DFT results

| Compound | Space group | Functional | Remark | Result |
|---|---|---|---|---|
| Ir2AuZn3 | #123 | optB88-vdW | - | volume 14.3 Å³/atom |
| AlB2-type chromium diboride | - | MACE-MPA-0 (machine-learned potential) | without LO-TO splitting | top optical phonon 917 cm-1 |
| ZrNbB4 | Immm | r2SCAN meta-GGA | - | energy of formation -0.91 eV/atom |
| RuCu8 | #139 | MACE-MPA-0 (machine-learned potential) | - | bulk modulus 145 GPa |